Computed values

Formula; Space group; Case; Functional; Remark; Result
wurtzite gallium nitride; -; nearest-neighbor Zn_Ga–Mg_Ga pair, charge 0, spin 1, about Cs symmetry, nucleus: N with 2 Ga at 1.92 Å, 1 Zn at 2.08 Å and 1 Mg at 2.09 Å, with the most spin; r2SCAN on HSE06 geometries; probably depends on the cell's size; "¹⁴N nuclear quadrupole coupling constant 2.75 MHz; Voronoi atomic spin population ρ 0.495 electrons"
wurtzite aluminum nitride; No. 186; nearest-neighbor N_i–Zr_Al pair, charge +1, spin 1/2, about C1 symmetry, nucleus: N with 1 N at 1.34 Å, 2 Al at 1.87 to 1.91 Å and 1 Zr at 2.16 Å, part of the defect, 1.34 Å from the atom with the most spin; DD-PBE0 on HSE06 geometries; the sign means little, as η is near 1; ¹⁴N nuclear quadrupole coupling constant -3.06 MHz